Calculated properties

Q: What does r2SCAN meta-GGA give for HfAg2BaS4 (I222, no. 23)?
A: The hole effective mass mh* harmonically averaged over directions is 0.439 m_0, the Hill shear modulus is 13.63 GPa, the Young's modulus E in the Hill approximation is 36.52 GPa, the largest normal-mode wavenumber at the simulation cell's Brillouin-zone center is 363.8 cm⁻¹, the Poisson's ratio (Voigt–Reuss–Hill average) is 0.340 and the vL (polycrystal) is 3.222 km/s.

Task: estimate the HISS result for NaMgAsO4 (I-4).
Answer: calculated direct band gap 7.092 eV

Q: What does rVV10 give for NiSe6Br2 (P-1, no. 2) (fixed PdSe6Br2 cell) (remark: without LO-TO splitting)?
A: The highest Γ-point phonon frequency is 287 cm⁻¹.

Task: estimate the DFT (PBEsol) result for anti-CdI2-type Ti2O (-2% strain applied along the [1-100] axis) (remark: without LO-TO splitting).
Answer: highest Γ-point phonon frequency 513 cm⁻¹

Task: estimate the DFT (PBEsol) result for PtCaGe (Imm2, no. 44) (external pressure of 1.5 GPa).
Answer: frequency of the lowest Γ-point optical mode (negative values denote imaginary frequencies) 79.15 cm⁻¹

Task: estimate the HISS+SOC result for AgIrCu (P4/nmm).
Answer: N(E) within ~0.2 eV of EF 0.270 states/eV per atom

Task: estimate the MACE-MPA-0 (machine-learned potential) result for NiVZrSi3 (Amm2, no. 38).
Answer: compression modulus 132 GPa

Q: What does PET-OMAD-S+D3(BJ) (machine-learned potential) give for InSc4YN6 (Pmmm, no. 47)?
A: The cell volume per atom is 11.6 Å³/atom.

Task: estimate the DFT (PBEsol) result for Au4Ag4Ge (I4/mmm, no. 139) (remark: doubtful).
Answer: N(E) within ~0.2 eV of EF 0.258 states/eV per atom

Task: estimate the r2SCAN+SOC result for ScGe (P2_1/m, no. 11).
Answer: cell volume per atom 19.1 Å³/atom

Task: estimate the DFT-LDA result for CaPbTi2O6 (Amm2) (remark: doubtful: it relaxed to a cell whose proportions differ from the given one's by over 8%).
Answer: cell volume per atom 11.8 Å³/atom

Q: What does DFT (PBEsol) give for MoHfZr (I4mm, no. 107)?
A: The frequency of the lowest Γ-point optical mode (negative values denote imaginary frequencies) is 94.25 cm⁻¹.